tetragonal H$_{4}$CuBO$_{4}$Cl (#85), germanium atom occupying a boron lattice site, site fraction 1/4; WC (remark: doubtful: it includes the strain energy of another functional's geometry); energy of substitution: 2.64 eV
rhombohedral W$_{4}$MoS$_{10}$ (#160), phosphorus atom occupying a sulfur lattice site (site 5 of 10), site fraction 1/30; optPBE-vdW (remark: doubtful: it includes the strain energy of another functional's geometry); energy of substitution: 1.82 eV
chalcopyrite CuGaTe$_{2}$, lithium atom occupying a gallium lattice site, site fraction 1/8; r2SCAN+D3(BJ); energy of substitution: -0.24 eV
monoclinic PbSnSe$_{2}$ (#10), sulfur atom occupying a selenium lattice site (site 4 of 4), site fraction 1/16; DFT-HSE06 (remark: doubtful: it includes the strain energy of another functional's geometry); energy of substitution: 0.11 eV
CoPd5 (R32), Ru substituting for Co, 1 in 4; DFT-HSE06 (remark: doubtful: it includes the strain energy of another functional's geometry); energy of substitution: 1.02 eV
tetragonal Sc$_{2}$ZrGa$_{2}$ (#127), silicon atom occupying a gallium lattice site, site fraction 1/12; DFT-HSE06; energy of substitution: -0.47 eV
CaAl2SiO6 (Cc), Ge substituting for Al (4-fold site), 1 in 8; r2SCAN+D3(BJ) (remark: doubtful: it includes the strain energy of another functional's geometry); energy of substitution: 5.72 eV
monoclinic Sn$_{3}$Ge$_{8}$Si (#8), carbon atom occupying a germanium lattice site (site 8 of 8), site fraction 1/24; TM (remark: doubtful: it includes the strain energy of another functional's geometry); energy of substitution: 2.62 eV